DFT results

Formula & Case & Method & Remark & ¹⁷O NMR quadrupolar coupling parameter C_Q [MHz] \\
\hline
low-density non-crystalline InGaZnO$_{4}$ (mass density 4.75 g/cm³) & O atom (bonded to 1 In and 3 Zn at 1.98 to 2.15 Å), quenched sample no. 7, free of defects & r²SCAN with semicore states & such values missed their lab check; a learned potential made the glass; the sign means little, as η is near 1 & -2.94 \\